Calculated properties

CF4/monoclinic HfO2(001) adsorption system, bare surface, coverage 0.95 per nm², intact by rev-vdW-DF2//r2SCAN+rVV10 (remark: not checked against measurements; the surface is metastable, as it has a lower form) → adsorption energy (negative if bound) -0.21 eV
wurtzite AlN with Ca on 16.7% of the cation sites and Ge on 16.7% of the cation sites, stress-free, one quasi-random Al32Ca8Ge8N48 cell, uniform polarization reversal through the layered hexagonal structure by HSE06 on r2SCAN+rVV10 geometries → calculated bandgap energy (at the transition state) 2.58 eV
an antiparallel bilayer of Bi2Te3 sliding from AbCaB CbAcB to AbCaB AcBaC stacking, sites lettered from the bottom, anions in capitals by optB86b-vdW (remark: not checked against measurements) → lattice constant (fixed at the monolayer value) 4.367 Å, change in the potential step ΔV = V(vacuum above) − V(vacuum below) -118.7 mV, switchable P_2D (half the absolute change in vertical dipole per area) 0.525 pC/m, 2D elastic stiffness c11 (single layer) 56.1 N/m, 2D elastic stiffness c12 (single layer) 15.2 N/m
a-SiO2 with 1.4 free OH/nm², one impact of a neutral 5 eV F atom, incident along the normal, on a line that passes 0.34 Å from O 0.6 Å below the top and 1.46 Å from Si 1.2 Å below the top, slab at 0 K, depths below the host's highest atom, negative above it by r2SCAN molecular dynamics (remark: the total energy wasn't well conserved; one trajectory, not a mean; a learned potential made the glass) → kinetic energy carried by the projectile 87.7 fs into the trajectory 0.25 eV, kinetic energy carried by the projectile 120.3 fs into the trajectory 0.31 eV, kinetic energy carried by the projectile 160.6 fs into the trajectory 0.09 eV, kinetic energy carried by the projectile 199.6 fs into the trajectory 0.42 eV
ferroelectric o-phase (Pca21) Hf0.5Zr0.5O2 (001) layer between two grounded Mo (110) contacts, 8 cation planes thick, ordered alloy, bcc Mo strained to fit the film, abrupt single-domain model, polarization counted from cubic fluorite, with 1/2 N added for each outermost cation at its top interface, at the top electrode by PBEsol on r2SCAN+rVV10 geometries (remark: the same calculation in r2SCAN+rVV10 missed its lab check; includes any change in the interface's bonding) → electron barrier with polarization pointing away from the electrode minus that with it pointing toward the electrode -0.27 eV
ligand substitution [Hf(OH)2(H2O)6]²⁺ + C6H5NO2 ⇄ [Hf(C6H4NO2)(OH)(H2O)5]²⁺ + 2 H2O in aqueous medium, ligand, in any protonation state: picolinate by ωB97M-V/C-PCM//B3LYP-D4 with no outer waters (remark: not checked against measurements, and ωB97M-V/SMD's mean absolute error on binding constants is 9.3 log units) → logarithm of the equilibrium constant (log_10 K) at 25 °C 9.2
the reaction CC(O)CHC(CF2)O* → CCCHC(CF2)O* + O* on Al/Cu-terminated θ-CuAl2(101) by rev-vdW-DF2 (remark: not checked against measurements) → ΔE_rxn (species adsorbed separately) -1.09 eV
(111)-oriented bixbyite Y2O3 with a hydroxylated surface (bridging OH: 3.1 nm⁻²), loss peak (mostly the O-H stretch of OH bonded to three Y) in the infrared difference spectrum (after less before, reacting groups only, field normal to the surface, 20 cm-1 line width) of the step O-H* + SiMe3(NMe2) → O-SiMe3* + HNMe2, 1.9 nm² cell by r2SCAN+rVV10 (remark: not checked against measurements; the product may have lower forms) → integrated IR intensity of a single line as high as the loss peak, per cell 6.1 km/mol
amorphous In-Ga-Zn oxide (In:Ga:Zn = 2:1:3), In atom (bonded to 5 O; to 6 O without the defect; 2.54 Å from the defect) at an O vacancy (charge +2; the missing O was bonded to 1 In and 3 Zn; nearest metals Zn at 1.9 Å, Zn at 2.1 Å, In at 2.5 Å, Zn at 2.6 Å and Zn at 3.1 Å) by r2SCAN meta-GGA (remark: not checked against measurements; a learned potential made the glass; without the cell's charged background, about 0.2 eV higher per unit of positive charge; with the core hole its sign may differ) → initial-state chemical shift of the In 1s binding energy from its mean in the defect-free film -0.29 eV, initial-state contribution to the In 1s binding energy shift, referenced to the same atom with no defect present 0.39 eV
bilayer of HfSSe (Se-Hf-S from the bottom) on HfSSe (S-Hf-Se from the bottom) in AbC BcA stacking, sites lettered from the bottom, anions in capitals by HSE06 on r2SCAN+rVV10 geometries (remark: not checked against measurements) → calculated bandgap energy 1.43 eV
polar orthorhombic (Pca21) Hf0.75Zr0.25O2 with Ti on 6.25% of the cation sites, stress-free, one quasi-random Hf23Zr7Ti2O64 cell by DFT-LDA → one third of the trace of the static dielectric tensor at fixed strain 23.6, static k value along the long a-axis at fixed strain 21.0, clamped static relative permittivity along b 26.5, static dielectric tensor component ε33 at fixed strain, with 3 along the polar axis c 23.4
rearranged form of bare β-Si3N4(0001), one impact of a neutral 15 eV Ar atom, incident along the normal, aimed at a point 0.1 Å from the highest Si atom, on a line that passes 0.10 Å from Si 0.6 Å below the top and 1.66 Å from N at the top, slab at 0 K, depths below the host's highest atom, negative above it by r2SCAN molecular dynamics (remark: one trajectory, not a mean) → nearest-neighbor distance dNN of the projectile at 1.3 fs 3.60 Å, nearest-neighbor distance dNN of the projectile at 8.9 fs 3.04 Å, nearest-neighbor distance dNN of the projectile at 16.6 fs 2.51 Å, nearest-neighbor distance dNN of the projectile at 24.8 fs 1.88 Å, nearest-neighbor distance dNN of the projectile at 30.9 fs 1.62 Å, nearest-neighbor distance dNN of the projectile at 47.2 fs 2.30 Å